Computed values

layered hexagonal (held flat) GaN with La on 33.3% of the cation sites, clamped to the wurtzite phase's (0001) plane at 0% biaxial strain, one quasi-random Ga32La16N48 cell by r²SCAN+rVV10 (remark: not checked against measurements) => energy above the wurtzite film 307.0 meV per formula unit
layered hexagonal GaN doped with 8.33 cat% Sc, held flat, pinned to the wurtzite polymorph's (0001) surface mesh, biaxial in-plane strain of +3%, cation disorder from a single Ga44Sc4N48 SQS by PBEsol (remark: not checked against measurements) => energy above the wurtzite film 348.8 meV per formula unit
layered hexagonal AlN doped with 16.7 cat% Y, held flat, pinned to the wurtzite polymorph's (0001) surface mesh, biaxial in-plane strain of +1%, cation disorder from a single Al40Y8N48 SQS by r2SCAN (remark: not checked against measurements) => energy above the wurtzite film 340.8 meV per formula unit
calcium and silicon co-doped AlN, hexagonal BN-like polymorph with planarity enforced, 8.33% and 8.33% of cation sites respectively, pinned to the wurtzite polymorph's (0001) surface mesh, biaxial in-plane strain of -1%, cation disorder from a single Al40Ca4Si4N48 SQS by PBEsol (remark: not checked against measurements) => energy above the wurtzite film 498.7 meV per formula unit
layered hexagonal Al0.67Sc0.33N doped with 8.33 cat% Y, held flat, pinned to the wurtzite polymorph's (0001) surface mesh, biaxial in-plane strain of 0%, cation disorder from a single Al28Sc16Y4N48 SQS by LDA (remark: not checked against measurements) => energy above the wurtzite film 173.4 meV per formula unit
layered hexagonal Al0.75Sc0.25N doped with 8.33 cat% B, held flat, pinned to the wurtzite polymorph's (0001) surface mesh, biaxial in-plane strain of +2%, cation disorder from a single Al32Sc12B4N48 SQS by LDA (remark: not checked against measurements) => energy above the wurtzite film 102.6 meV per formula unit
layered hexagonal (held flat) AlN, clamped to the wurtzite phase's (0001) plane at +1% biaxial strain by HSE06 on r²SCAN+rVV10 geometries (remark: not checked against measurements) => energy above the wurtzite film 353.6 meV per formula unit
layered hexagonal AlN doped with 50 cat% Sc, held flat, pinned to the wurtzite polymorph's (0001) surface mesh, biaxial in-plane strain of +2%, cation disorder from a single Al24Sc24N48 SQS by HSE06 on r²SCAN+rVV10 geometries (remark: not checked against measurements) => energy above the wurtzite film 15.0 meV per formula unit
layered hexagonal GaN doped with 16.7 cat% La, held flat, pinned to the wurtzite polymorph's (0001) surface mesh, biaxial in-plane strain of 0%, cation disorder from a single Ga40La8N48 SQS by r²SCAN+rVV10 (remark: not checked against measurements) => energy above the wurtzite film 448.6 meV per formula unit
layered hexagonal AlN doped with 8.33 cat% Gd, held flat, pinned to the wurtzite polymorph's (0001) surface mesh, biaxial in-plane strain of +3%, cation disorder from a single Al44Gd4N48 SQS by LDA (remark: not checked against measurements) => energy above the wurtzite film 190.4 meV per formula unit
layered hexagonal GaN doped with 16.7 cat% Y, held flat, pinned to the wurtzite polymorph's (0001) surface mesh, biaxial in-plane strain of 0%, cation disorder from a single Ga40Y8N48 SQS by LDA (remark: not checked against measurements) => energy above the wurtzite film 442.2 meV per formula unit
layered hexagonal GaN doped with 41.7 cat% Sc, held flat, pinned to the wurtzite polymorph's (0001) surface mesh, biaxial in-plane strain of +3%, cation disorder from a single Ga28Sc20N48 SQS by PBEsol (remark: not checked against measurements) => energy above the wurtzite film 103.3 meV per formula unit